Crystal  Space group  Functional  Volume [Å³ per atom]
tetragonal V5Pt4Ni  P4/mmm, no. 123  PET-OMat-S (machine-learned potential)  14
cubic NbFeIrAl  F-43m, no. 216  r²SCAN  14
orthorhombic GdPd2Ge2  Fmmm, no. 69  HSE  18
orthorhombic Sc4C2SbP  Amm2, no. 38  GGA-PBEsol  16
TiIrSi  Pnma  HSE12  14
IrRhZnIn  P-43m  r²SCAN  15
orthorhombic Ta2NbHfO8  Pmmm, no. 47  r²SCAN  12
tetragonal CaInN  P4/nmm, no. 129  GAM  19